| formula | symmetry | system | experiment | theory | remark | result |
|---|---|---|---|---|---|---|
| orthorhombic Sr$_2$Ru$_4$Ge$_2$AsP | Amm2 | +1% biaxial strain in the (100) plane | - | rev-vdW-DF2 | - | density of states within about 0.2 eV of the Fermi level 0.453 states/eV per atom |
| rhombohedral KNaPb$_2$Br$_6$ | R3 | - | - | PET-OMat-S+D3(BJ) (machine-learned potential) | - | elastic constant C44 6.46 GPa; Poisson's ratio (Hill average) 0.388; longitudinal speed of sound in a polycrystal 2.446 km/s; transverse speed of sound in a polycrystal 1.048 km/s; elastic Debye temperature 107.4 K |
| monoclinic Nb$_2$WTiC$_4$ | Cm | - | - | HSE06 | - | calculated band gap 0.0 eV |
| rock-salt magnesium oxide | - | - | band gap = 7.8 eV (rock-salt, approximate) | DD-RSH-CAM | - | calculated band gap 8.5 eV |
| NbRhSn half-Heusler | - | - | - | PBEsol | without LO-TO splitting | highest zone-center phonon 225 cm⁻¹ |
| hexagonal Ir$_3$Zn | P$\bar{6}$m2 | on the lattice of Co3Zn | - | MVS | - | density of states within about 0.2 eV of the Fermi level 0.610 states/eV per atom; mean Fermi velocity 5.426 10⁵ m/s |
| orthorhombic TaV$_5$Se$_4$ | Cmmm | - | - | rVV10 | - | formation energy -0.4 eV per atom |
| tetragonal AgAl$_3$As$_2$Se$_2$ | P$\bar{4}$m2 | - | - | LDA | - | bulk modulus 72 GPa |
| La2YO3 | C2/m | - | - | HSE06 | - | calculated band gap 0.0 eV |
| tetragonal ScNbMoGa | P4mm | - | - | PET-OMat-S (machine-learned potential) | without LO-TO splitting | highest zone-center phonon 252 cm⁻¹ |
| Ta2MoSi6 | C222 | - | - | PET-OMAD-S (machine-learned potential) | - | volume 14 Å³ per atom |
| monoclinic MgPt$_2$Si$_2$ | C2/m | - | - | MACE-MPA-0 (machine-learned potential) | - | shear modulus (Hill average) 54.93 GPa; Young's modulus (Hill average) 146.3 GPa; Poisson's ratio (Hill average) 0.332; longitudinal speed of sound in a polycrystal 4.832 km/s; transverse speed of sound in a polycrystal 2.424 km/s; elastic Debye temperature 316.5 K |
| trigonal Y$_4$Sb$_2$S$_3$ | P$\bar{3}$m1 | - | - | HSE06+D3(BJ) | - | elastic constant C33 61.87 GPa; elastic constant C44 15.33 GPa; Poisson's ratio (Hill average) 0.298; longitudinal speed of sound in a polycrystal 3.957 km/s; transverse speed of sound in a polycrystal 2.122 km/s; elastic Debye temperature 238.3 K |
| tetragonal TaW$_2$Mo$_5$ | I4/mmm | - | - | v2-sregTM | - | density of states within about 0.2 eV of the Fermi level 0.527 states/eV per atom |
| tetragonal Sr$_2$CaInN | P4/mmm | - | - | HSE06 | - | bulk modulus 43 GPa |
| orthorhombic SrCaPt$_2$Ga | Imm2 | -0.5% biaxial strain in the (010) plane | - | HSE06 | - | density of states within about 0.2 eV of the Fermi level 0.285 states/eV per atom; energy relative to the unstrained cell 0.546 meV/atom; mean in-plane stress, positive in tension -0.743 GPa |